Calculated properties

We ran rev-vdW-DF2 with HSE06 band edges on Cd on Al's site in wurtzite AlN in P63mc (with the pure elements as reservoirs) (remark: not converged with the cell's size; not checked against measurements) and found that its formation energy with the Fermi level at midgap is 4.85 eV and its most stable charge state with the Fermi level at midgap is -1 e.